Task: estimate the DFT (r2SCAN) result for KYSiS4 in P21.
Answer: bulk modulus 27 GPa